DFT results

Compound, System, Method, Remark, Result
dissociation of adsorbed OOH into adsorbed O2 and H on Rh(111), -, RPBE//rev-vdW-DF2, not checked against measurements; a bond is so stretched that an adsorbate may be little more than its pieces, ΔE_rxn (species adsorbed separately) -0.27 eV
a-Si4O5N2, "reaction Si-O + HF → Si-F + H-O of one molecule with one Si-O bond, for one representative 1.61 Å Si–O bond, attacked Si coordinated by 2 O and 2 N, leaving O by 2 Si, Si–O–Si angle 167°", r2SCAN+rVV10, this method missed its lab check on reaction energies; a learned potential made the glass, "reaction energy ΔE referenced to the isolated molecule and the bare glass, negative if favorable 0.14 eV"
a-SiO2 with an OH site density of 4.1 sites/nm², "reaction [C2H3O2]* + WF6 → F* + [C2H3O2]WF5 at a full inhibitor layer of acetic acid (bound by AcOH + OH* → C2H3O2* + H2O; 3.4 per nm²), 1.45 nm² periodic slab model", rev-vdW-DF2//r2SCAN+rVV10, not checked against measurements; one patch of a glass that a learned potential made; the slab has a lower form, "reaction energy to the adsorbed products, relative to the separated reactants -0.83 eV; reaction energy from the separated reactants to the separated products 0.05 eV"
reaction Co(iPr-dad)* → Co(CH3CH(CH3)NCHCHNC(CH3)CH3)* + H* on Al/Co-terminated CoAl(110), "iPr-dad: 1,4-diisopropyl-1,4-diazabutadiene", rev-vdW-DF2, this method puts whole depositions too far uphill, ΔE_rxn (species adsorbed separately) -0.33 eV
clean (110) surface of molybdenum, "reaction HfCp(NMe2)3 → C11H22HfN3* + H* (by C-H scission; HfCp(NMe2)3 = (cyclopentadienyl)tris(dimethylamido)hafnium), 1.12 nm² periodic slab model", optB88-vdW//r2SCAN+rVV10, not checked against measurements, "reaction energy to the adsorbed products, relative to the separated reactants -3.49 eV"
surface reaction SiH3N(CH3)2(a) → SiH2N(CH3)2(a) + H(a) on the Si termination of hexagonal MoSi2(10-11), -, rev-vdW-DF2, not checked against measurements; the surface itself rearranges, ΔE_rxn (species adsorbed separately) -1.31 eV
Si0.5Ge0.5(100)-(2×1) with one H per dimer atom, "etch step (*Ge)2(*GeH)SiH + H2O2(g) → (*Ge)2SiH(OH) + *GeH(OH) (H2O2 breaking the Si-Ge dimer bond), Si site, starting bonds (Å): H 1.49, Ge 2.38, Ge 2.39, Ge 2.44, cell 1.22 nm²", HSE06-D3(BJ)//r2SCAN+rVV10, not checked against measurements; one random arrangement of the alloy, reaction energy from the separated reactants to the product -4.52 eV
reaction Ir(CH2CHCH2)(CH2CCH2)* → Ir(CH2CHCH2)* + CH2CCH2* on Si-terminated IrSi(011) (axes b < a < c), -, RPBE//rev-vdW-DF2, this method puts whole depositions too far uphill, ΔE_rxn (species adsorbed separately) 0.23 eV
Si(001)-(2×1) with all other surface sites capped by H, "reaction SnH3* → SnH* + H2(g) (elimination from an adsorbed fragment; the group's H leaves with one of its own H atoms) at the two atoms of one dimer (Si-SnH3 and Si-H), 2.36 nm² simulation cell", HSE06-D3(BJ)//r2SCAN+rVV10, not checked against measurements; the surface rearranged as it relaxed, E_rxn to fully separated products 0.70 eV; surface reaction energy excluding product desorption 0.60 eV; energy required to desorb the gaseous product 0.10 eV
a-HfO2 with an OH site density of 6.7 sites/nm², "reaction O-H* + HfCp2Cl2 → O-Hf(C5H5)Cl2* + CpH (HfCp2Cl2 = dichlorobis(cyclopentadienyl)hafnium) at a full inhibitor layer of butanethiol (bound by BuSH + OH* → C4H9S* + H2O; 3.3 per nm²), less one molecule per cell,, 1.19 nm² periodic slab model", rev-vdW-DF2//r2SCAN+rVV10, not checked against measurements; one patch of a glass that a learned potential made, "reaction energy to the adsorbed products, relative to the separated reactants -1.00 eV; reaction energy from the separated reactants to the separated products -0.71 eV"
dissociation of CH3CH* into CH2CH* and H* on N-terminated ε-TaN(10-11), -, RPBE//rev-vdW-DF2, not checked against measurements, ΔE_rxn (species adsorbed separately) -0.38 eV
a-InGaZnO4 with an OH site density of 6.9 sites/nm², "reaction [C4H9S]* + HfCl4 → Cl* + [C4H9S]HfCl3 at a full inhibitor layer of butanethiol (bound by BuSH + OH* → C4H9S* + H2O; 5.2 per nm²), less one molecule per cell,, 1.16 nm² periodic slab model", HSE06-D3(BJ)//r2SCAN+rVV10, not checked against measurements; one patch of a glass that a learned potential made; the slab has a lower form, reaction energy from the separated reactants to the separated products 0.64 eV